{"compound": "the reaction Mo(PhMe)2(g) + 6 CH3CH2OH(g) → Mo(s) + 6 CH3CHO(g) + 7 C2H4(g)", "method": "RPBE//rev-vdW-DF2", "remark": "this method missed its lab check, putting depositions too far uphill", "ΔEel for the reaction [eV]": 4.41, "reaction Gibbs energy at 200 °C with all gaseous species at partial pressures of 1 bar [eV]": -1.57, "reaction Gibbs energy at 300 °C with all gaseous species at partial pressures of 1 bar [eV]": -2.63, "reaction Gibbs energy at 400 °C with all gaseous species at partial pressures of 1 bar [eV]": -3.69}
{"compound": "reaction 13/15 Al3Ta(s) + TaBr5(g) → 14/15 Ta2Al(s) + 5/3 AlBr3(g)", "method": "r2SCAN+rVV10//rev-vdW-DF2", "remark": "this method missed its lab check, putting depositions too far uphill", "ΔEel for the reaction [eV]": -0.62, "reaction Gibbs energy at 200 °C with all gaseous species at partial pressures of 1 bar [eV]": -1.27, "reaction Gibbs energy at 300 °C with all gaseous species at partial pressures of 1 bar [eV]": -1.39, "reaction Gibbs energy at 400 °C with all gaseous species at partial pressures of 1 bar [eV]": -1.51}
{"compound": "the reaction RuH2(PF3)4(g) + 2 O2(g) → Ru(s) + 4 POF3(g) + H2(g)", "method": "rev-vdW-DF2", "remark": "this method missed its lab check, putting depositions too far uphill", "ΔEel for the reaction [eV]": -8.95, "reaction Gibbs energy at 200 °C with all gaseous species at partial pressures of 1 bar [eV]": -10.06, "reaction Gibbs energy at 300 °C with all gaseous species at partial pressures of 1 bar [eV]": -10.28, "reaction Gibbs energy at 400 °C with all gaseous species at partial pressures of 1 bar [eV]": -10.49}
{"compound": "reaction Ir(EtCp)(cod)(g) + 2 chd(g) → Ir(s) + cyclo[C(CHCH3)CHCHCHCH](g) + 10/3 C6H6(g) + 9/2 H2(g)", "system": "chd: 1,3-cyclohexadiene, cod: 1,5-cyclooctadiene", "method": "r2SCAN+rVV10//rev-vdW-DF2", "remark": "this method missed its lab check, putting depositions too far uphill", "ΔEel for the reaction [eV]": 1.50, "reaction Gibbs energy at 200 °C with all gaseous species at partial pressures of 1 bar [eV]": -3.33, "reaction Gibbs energy at 300 °C with all gaseous species at partial pressures of 1 bar [eV]": -4.12, "reaction Gibbs energy at 400 °C with all gaseous species at partial pressures of 1 bar [eV]": -4.93}
{"compound": "the reaction MoCl4(g) + 4 SiH3CH3(g) → MoSi2(s) + 2 SiCl2(g) + 6 H2(g) + 4 CH3(g)", "method": "rev-vdW-DF2", "remark": "this method missed its lab check, putting depositions too far uphill", "ΔEel for the reaction [eV]": 7.12, "reaction Gibbs energy at 200 °C with all gaseous species at partial pressures of 1 bar [eV]": 2.27, "reaction Gibbs energy at 300 °C with all gaseous species at partial pressures of 1 bar [eV]": 1.41, "reaction Gibbs energy at 400 °C with all gaseous species at partial pressures of 1 bar [eV]": 0.54}
{"compound": "reaction RhF6(g) + 7 AlI3(g) → RhAl(s) + 6 AlFI2(g) + 9/2 I2(g)", "method": "optB88-vdW//rev-vdW-DF2", "remark": "this method missed its lab check, putting depositions too far uphill", "ΔEel for the reaction [eV]": -8.48, "reaction Gibbs energy at 200 °C with all gaseous species at partial pressures of 1 bar [eV]": -10.28, "reaction Gibbs energy at 300 °C with all gaseous species at partial pressures of 1 bar [eV]": -10.64, "reaction Gibbs energy at 400 °C with all gaseous species at partial pressures of 1 bar [eV]": -10.99}
{"compound": "the reaction 3 RhCl(PF3)2(g) + 11/2 SiH4(g) → Rh3Si4(s) + 6 PF3(g) + 3/2 SiCl2(g) + 11 H2(g)", "method": "r2SCAN+rVV10//rev-vdW-DF2", "remark": "this method missed its lab check, putting depositions too far uphill", "ΔEel for the reaction [eV]": -4.68, "reaction Gibbs energy at 200 °C with all gaseous species at partial pressures of 1 bar [eV]": -11.18, "reaction Gibbs energy at 300 °C with all gaseous species at partial pressures of 1 bar [eV]": -12.37, "reaction Gibbs energy at 400 °C with all gaseous species at partial pressures of 1 bar [eV]": -13.58}
{"compound": "formation of solid PtSi from gaseous Pt(PF₃)₄ and SiH₄ with release of 4 PF₃(g) and 2 H₂(g)", "method": "rev-vdW-DF2", "remark": "this method missed its lab check, putting depositions too far uphill", "ΔEel for the reaction [eV]": 0.16, "reaction Gibbs energy at 200 °C with all gaseous species at partial pressures of 1 bar [eV]": -2.91, "reaction Gibbs energy at 300 °C with all gaseous species at partial pressures of 1 bar [eV]": -3.48, "reaction Gibbs energy at 400 °C with all gaseous species at partial pressures of 1 bar [eV]": -4.05}
{"compound": "reaction Rh(Me-amd)(CO)2(g) + 4 H2O(g) → Rh(s) + 2 CO2(g) + 2 HCN(g) + 2 CO(g) + 15/2 H2(g)", "system": "Me-amd: N,N'-dimethylacetamidinate", "method": "rev-vdW-DF2", "remark": "this method missed its lab check, putting depositions too far uphill", "ΔEel for the reaction [eV]": 6.73, "reaction Gibbs energy at 200 °C with all gaseous species at partial pressures of 1 bar [eV]": 0.03, "reaction Gibbs energy at 300 °C with all gaseous species at partial pressures of 1 bar [eV]": -1.02, "reaction Gibbs energy at 400 °C with all gaseous species at partial pressures of 1 bar [eV]": -2.09}
{"compound": "reaction 2 CoCp2(g) + 5 Al(CH3)3(g) + 35/2 H2(g) → Co2Al5(s) + 10 C2H4(g) + 15 CH4(g)", "method": "optB88-vdW//rev-vdW-DF2", "remark": "this method missed its lab check, putting depositions too far uphill", "ΔEel for the reaction [eV]": -14.00, "reaction Gibbs energy at 200 °C with all gaseous species at partial pressures of 1 bar [eV]": -11.39, "reaction Gibbs energy at 300 °C with all gaseous species at partial pressures of 1 bar [eV]": -11.41, "reaction Gibbs energy at 400 °C with all gaseous species at partial pressures of 1 bar [eV]": -11.34}
{"compound": "reaction 3 Mo(C6H6)2(g) + SiH3CH3(g) → Mo3Si(s) + 37/6 C6H6(g) + 5/2 H2(g)", "method": "rev-vdW-DF2", "remark": "this method missed its lab check, putting depositions too far uphill", "ΔEel for the reaction [eV]": -5.12, "reaction Gibbs energy at 200 °C with all gaseous species at partial pressures of 1 bar [eV]": -8.39, "reaction Gibbs energy at 300 °C with all gaseous species at partial pressures of 1 bar [eV]": -9.03, "reaction Gibbs energy at 400 °C with all gaseous species at partial pressures of 1 bar [eV]": -9.67}
{"compound": "reaction TiF₄(g) + 4 SiH₃N(CH₃)₂(g) → TiSi₂(s) + 4 CH₃NCH₂(g) + 2 SiF₂(g) + 8 H₂(g)", "method": "rev-vdW-DF2", "remark": "this method missed its lab check, putting depositions too far uphill", "ΔEel for the reaction [eV]": 7.37, "reaction Gibbs energy at 200 °C with all gaseous species at partial pressures of 1 bar [eV]": 0.93, "reaction Gibbs energy at 300 °C with all gaseous species at partial pressures of 1 bar [eV]": -0.20, "reaction Gibbs energy at 400 °C with all gaseous species at partial pressures of 1 bar [eV]": -1.34}